With PET-OMat-S (machine-learned potential), we obtain for GeSi8C (R3m) (on the lattice of SnSi8C) (remark: without LO-TO splitting) an ω_max(Γ) of 689 cm⁻¹.
With DFT (LDA), we obtain for HfSe2 (P6_3mc) (remark: without LO-TO splitting) an ω_max(Γ) of 227 cm⁻¹.
Calculations on BaPdAu2 (R-3m) with DFT (LDA) (remark: without LO-TO splitting) yield an ω_max(Γ) of 174 cm⁻¹.
Calculations on WPtAg (P4/nmm) (+1.2% biaxial strain in the (001) plane) with DFT-PBEsol (remark: without LO-TO splitting) yield an ω_max(Γ) of 217 cm⁻¹.
With DFT-PBEsol, we obtain for MgRuPd2 (P4/mmm) (remark: without LO-TO splitting) an ω_max(Γ) of 302 cm⁻¹.
With PET-OMat-S (machine-learned potential), we obtain for MoPt3 (Pmmm) (remark: without LO-TO splitting) an ω_max(Γ) of 191 cm⁻¹.
With DFT-HSE06, we obtain for Hf2InN (R3m) (remark: without LO-TO splitting) an ω_max(Γ) of 528 cm⁻¹.
With revPBE0, we obtain for BeHgMnTe3 (Imm2) (remark: not the ground state; without LO-TO splitting) an ω_max(Γ) of 434 cm⁻¹.
With DFT-PBEsol, we obtain for HfNbC (R3m) (remark: without LO-TO splitting) an ω_max(Γ) of 643 cm⁻¹.
Calculations on Mn2AlSi (P4/mmm) with PET-OMat-S (machine-learned potential) (remark: without LO-TO splitting) yield an ω_max(Γ) of 347 cm⁻¹.
With DFT (LDA), we obtain for GaAl2P3 (Immm) (remark: without LO-TO splitting) an ω_max(Γ) of 313 cm⁻¹.
Calculations on Rh7Pt (Fm-3m) with DFT-PBEsol (remark: without LO-TO splitting) yield an ω_max(Γ) of 246 cm⁻¹.
Calculations on MgTaPt2 (P4/mmm) with DFT-HSE06 (remark: without LO-TO splitting) yield an ω_max(Γ) of 292 cm⁻¹.
With DFT-r2SCAN, we obtain for PtNi5 (P-6m2) (+1.5% biaxial strain in the (0001) plane, other dimensions held) (remark: doubtful: the run may have ended in a false, metastable or unconverged electronic or spin state; without LO-TO splitting) an ω_max(Γ) of 253 cm⁻¹.
Calculations on CdHgZn2S4 (R3m) (-1.5% uniaxial strain along [11-20]) with MACE-MPA-0 (machine-learned potential) (remark: without LO-TO splitting) yield an ω_max(Γ) of 309 cm⁻¹.
Calculations on BaYAgSSe2 (Cmcm) with PET-MAD-S 1.6+D3(BJ) (machine-learned potential) (remark: without LO-TO splitting) yield an ω_max(Γ) of 263 cm⁻¹.
With DFT-PBEsol, we obtain for La3Y3Zn3Mg2Al (Imm2) (remark: without LO-TO splitting) an ω_max(Γ) of 232 cm⁻¹.
Calculations on Mn2FeZn (P4/mmm) with DFT-HSE06 (remark: doubtful: it relaxed to a cell whose proportions differ from the given one's by over 8%; without LO-TO splitting) yield an ω_max(Γ) of 243 cm⁻¹.
With SevenNet-0 (machine-learned potential), we obtain for In3SeS (P2/m) (remark: without LO-TO splitting) an ω_max(Γ) of 208 cm⁻¹.
Calculations on YTi3Al8 (R3m) with DFT-PBEsol (remark: without LO-TO splitting) yield an ω_max(Γ) of 521 cm⁻¹.
Calculations on ZrSn2Se6 (P-3m1) with r2SCAN+D3(BJ) (remark: without LO-TO splitting) yield an ω_max(Γ) of 262 cm⁻¹.
Calculations on Mg2Pd2Al (Immm) with DFT-PBEsol (remark: without LO-TO splitting) yield an ω_max(Γ) of 375 cm⁻¹.
With DFT-r2SCAN, we obtain for Rb2SrCdAs2 (P-4m2) (remark: without LO-TO splitting) an ω_max(Γ) of 193 cm⁻¹.
With DFT-HSE06, we obtain for TiRu3 (Pm-3m) (remark: without LO-TO splitting) an ω_max(Γ) of 235 cm⁻¹.